Calculated properties

[DFT-r2SCAN] F segregated at the Σ3 (112)[1-10] symmetric tilt grain boundary in fcc Cu, one Cu atom replaced by solute per 0.63 nm² of GB, 1.1 Å from the boundary plane (remark: this method missed its lab check): energy of the segregated solute minus that of the solute on a substitutional site in bulk Cu = -0.45 eV